Calculated properties

| compound | space group | case | functional | remark | result |
|---|---|---|---|---|---|
| monoclinic HfO2 | P21/c, No. 14 | H(i)-Ca(Hf) complex, net spin 1 μB at charge -2 and 0 μB at charge -3, in a metastable form at charge -2 | DD-r2SCAN | one charge is never the lowest (negative U); the pair isn't bound at some charges; the host also self-traps holes; such values missed their lab check | vertical emission energy for radiative hole capture at charge state -3 1.72 eV; vertical photoionisation energy for hole release from charge state -2 5.78 eV |
| zinc-blende InP | - | Tc(In) defect, net spin 1 μB at charge +1 and 0 μB at charge 0 | HSE06 hybrid DFT | such energies were too low in their lab check | vertical emission energy for radiative electron capture at charge state +1 0.85 eV; vertical absorption energy for exciting an electron from the defect at charge 0 to the conduction band 1.05 eV; vertical emission energy for radiative hole capture at charge state 0 0.30 eV; vertical photoionisation energy for hole release from charge state +1 0.50 eV |
| wurtzite GaN | P63mc | Al on Ga's site next to Fe on Ga's site, net spin 5 μB at charge 0 and 4 μB at charge -1 | DD-r2SCAN | such values missed their lab check | vertical emission energy for radiative electron capture at charge state 0 0.09 eV; vertical absorption energy for exciting an electron from the defect at charge -1 to the conduction band 1.22 eV; vertical emission energy for radiative hole capture at charge state -1 2.47 eV; vertical photoionisation energy for hole release from charge state 0 3.60 eV |
| monoclinic ZrO2 | P21/c, No. 14 | As(O) defect, on the O site with 3 Zr neighbours at a mean 2.09 Å, net spin 0 μB at charge +5 and 1 μB at charge +4, in a metastable form at charge +4 | DD-r2SCAN | it has rearranged away from the named sites; one charge is never the lowest (negative U); the host also self-traps holes; such values missed their lab check | vertical emission energy for radiative hole capture at charge state +4 2.27 eV; vertical photoionisation energy for hole release from charge state +5 4.37 eV |
| 4H-SiC | - | vacant Si site adjacent to a vanadium atom occupying a Si lattice site, on the hexagonal site of Si and the quasi-cubic site of Si, net spin 1 μB at charge 0 and 2 μB at charge -1 | r2SCAN meta-GGA | the same atoms are lower as another defect; the spin is unsure; may be a broken-symmetry spin state; such energies were too low in their lab check | vertical emission energy for radiative electron capture at charge state 0 1.21 eV; vertical absorption energy for exciting an electron from the defect at charge -1 to the conduction band 1.69 eV; vertical emission energy for radiative hole capture at charge state -1 0.92 eV; vertical photoionisation energy for hole release from charge state 0 1.40 eV |
| diamond-cubic Ge | Fd-3m, No. 227 | S(Ge)-C(Ge) complex, net spin 1 μB at charge +1 and 0 μB at charge 0 | HSE06 hybrid DFT | such energies were too low in their lab check | vertical emission energy for radiative electron capture at charge state +1 0.43 eV; vertical absorption energy for exciting an electron from the defect at charge 0 to the conduction band 0.65 eV; vertical emission energy for radiative hole capture at charge state 0 0.15 eV; vertical photoionisation energy for hole release from charge state +1 0.36 eV |